DFT results

- PbGa2GeS6 [Fdd2]: r²SCAN+rVV10 volume per atom 23.6 Å³ per atom
- Fe6CoAl (001) surface [P4/mmm]: r2SCAN meta-GGA surface energy per unit area 2.26 J/m²